PBEsol gives orthorhombic MgSn₂BiAs [No. 36] a heat of formation of -0.09 eV atom⁻¹.
HSE06 gives rhombohedral InAlN₂ [No. 166] (pressure: 5 GPa) a theoretical Eg (direct) of 3.744 eV. As measured, Al0.5In0.5N (alloy, wurtzite, P63mc) has an optical gap of 2.56 eV (film, sputtered on sapphire, degenerate n-type 10^20-10^21 cm-3, Burstein-Moss shifted).